InGaZnO$_{4}$ (amorphous), Zn atom (neighbours O at 1.85, 1.91, 1.96 and 2.16 Å; nearest metal Zn at 2.75 Å; 2.4 Å from the defect) at an O vacancy (charge +2; the missing O was bonded to 1 In, 1 Ga and 1 Zn; nearest metals In at 2.1 Å, Ga at 2.3 Å, Zn at 2.4 Å, In at 3.0 Å and In at 3.4 Å) / r2SCAN (remark: such values missed their lab check; a learned potential made the glass) / ⁶⁷Zn quadrupole coupling constant (C_Q): 32.7 MHz / EFG asymmetry parameter η: 0.69
AlN(10$\bar{1}$0) surface with every topmost Al capped by one NH$_{2}$ and every topmost N by one H, surface N atom (bonded to 3 Al, and to Al of the adsorbate; 1.7 Å below the adsorbate-free surface's top heavy atom) beside the adsorbed product of the step N-AlMe2* + NH3 → N-AlMe(NH2)* + CH4 (earlier: AlMe3 monomer binds at N-H and loses Me as CH4), coverage 1.08 per nm² / HSE06 ΔSCF on r²SCAN+rVV10 geometries (remark: its lab check passed, but had no case like this; the product may have lower forms) / N 1s BE (vs. E$_{vac}$ of the adsorbate-free surface, one-point calibration to experiment): 401.01 eV / N 1s core-level shift with respect to the substrate line: 0.07 eV
Σ19 (116)[1$\bar{1}$0] STGB in fcc Rh / r2SCAN (remark: not checked against measurements) / separation work with plain, relaxed crystal surfaces as the final state: 4.04 J/m2 / work of separation of the perfect crystal along the grain boundary planes: 5.45 J/m2
amorphous SiO$_{2}$ surface with an OH density of 4.1 nm⁻², reaction O-H* + HfCp2Me2 → O-Hf(C5H5)2Me* + CH4 (HfCp2Me2 = bis(cyclopentadienyl)dimethylhafnium) at a full inhibitor layer of trimethoxy(propyl)silane (bound by Si(nPr)(OMe)3 + H* → SiC5H13O2* + CH4O; 2.8 per nm²), less one molecule per cell,, 1.45 nm² cell, gas at 10 Pa / transition-state theory on r²SCAN+rVV10 (remark: not checked against measurements; one patch of a glass that a learned potential made; the slab has a lower form; with estimated vibrations) / Arrhenius activation energy of the reaction from the adsorbed state at 250 °C: 0.80 eV / log10 of the prefactor of the reaction from the adsorbed state in s⁻¹ at 250 °C: 10.9 / log10 k$_{fwd}$ (k$_{fwd}$ in s⁻¹, adsorbed reactant) at 250 °C: 3.1 / log10(k$_{rev}$/s⁻¹) at 250 °C: -12.6 / E$_{a}$ for desorption of the gaseous product (Arrhenius, 250 °C): 0.23 eV / log10 of the prefactor of desorption of the gaseous product in s⁻¹ at 250 °C: 12.6
bare, unpassivated (100) TiN, O atom (bonded to Mo, and to Ti of the surface; one of 2 alike) of intact adsorbed MoO2Cl2, coverage 0.86 per nm² / RPBE ΔSCF on r²SCAN+rVV10 geometries (remark: not checked against measurements) / O 1s BE shift (after adding the work function of the surface without adsorbates, reference: O attached to Mo in MoO$_{2}$Cl$_{2}$ vapor): -5.77 eV
c-Si, substitutional Zn impurity paired with a substitutional Al impurity, charge 0, spin 1/2, about Cs symmetry, nucleus: Si with 4 Si at 2.35 to 2.36 Å, 3.8 Å from the atom with the most spin, mean of 2 alike / HSE06 (remark: the cell is far too small for this state) / Voronoi spin population of the atom: 0.024 electrons / s-orbital spin population in the atom's PAW sphere: 0.001 electrons / spin-up minus spin-down p occupation in the atom's PAW sphere: 0.011 electrons / d-orbital spin population in the atom's PAW sphere: 0.001 electrons
cleavage of the Ge–O bond by H$_{3}$PO$_{4}$ in water for the Ge(OH)$_{2}$F-OSiH$_{3}$ cluster model of oxidized SiGe, 3 further explicit waters, etchant at 1 mol/L, an alternative to the lowest path found, associative path / r²SCAN-D4/SMD//B3LYP-D4 (remark: this method missed its lab check) / Gibbs energy of activation at 25 °C taken as the largest increase from the reactants or any preceding minimum: 53.3 kJ/mol
alpha-Al$_{2}$O$_{3}$ (R$\bar{3}$c, rhombohedral), N-on-O substitution paired with a N-on-O substitution, charge +2, spin 1, about C1 symmetry, nucleus: Al with 5 O at 1.79 to 1.98 Å and 1 N at 2.25 Å, 2.25 Å from the atom with the most spin / DD-PBE0 on HSE06 geometries / ²⁷Al quadrupolar coupling constant: 4.46 MHz / Voronoi spin population of the atom: 0.027 electrons
CHCCH adsorbed on Si-terminated CoSi2(111) precovered with 16.1 Si per nm², 1.12 nm² cell / rev-vdW-DF2 / shortest C–Si bond length between adsorbate and surface: 1.89 Å / C–H bond length in the adsorbate: 1.09 Å / longest intra-adsorbate C-C bond length: 1.32 Å
amorphous In-Ga oxide (In:Ga = 1:2), O atom (bonded to 2 In and 2 Ga at 1.96 to 2.18 Å), defect-free, quenched sample 1 / r2SCAN (remark: such values missed their lab check; a learned potential made the glass) / C_Q(¹⁷O): -3.30 MHz / EFG asymmetry parameter η: 0.57
bare Ru(0001) surface, reaction [C2H5O]* + Hf(NEtMe)4 → NEtMe* + [C2H5O]Hf(NEtMe)3 (Hf(NEtMe)4 = tetrakis(ethylmethylamido)hafnium) at a full inhibitor layer of ethanol (bound by EtOH → C2H5O* + ½ H2; 5.7 per nm²), less one molecule per cell,, 1.57 nm² cell / r²SCAN+rVV10 (remark: an unconfirmed saddle) / Hf–O distance between the reacting atoms in the transition state: 2.02 Å / Hf–N distance between the reacting atoms in the transition state: 2.37 Å / N–Ru distance between the reacting atoms in the transition state: 2.80 Å
amorphous In-Ga-Zn-O (In:Ga:Zn = 1:2:1), In atom (bonded to 5 O; 3.50 Å from the defect) at an O vacancy holding two H (charge +2; as one H on metal and a hydroxyl; the missing O was bonded to 1 In, 2 Ga and 1 Zn; nearest metals Zn at 1.8 Å, In at 2.0 Å, Ga at 2.4 Å, Ga at 2.8 Å and Ga at 3.2 Å) / r2SCAN (remark: such values missed their lab check, which had only other elements; a learned potential made the glass; includes a lasting rearrangement of the glass) / ¹¹⁵In quadrupole coupling C_Q (eQV_zz/h): 274 MHz / EFG asymmetry parameter η: 0.87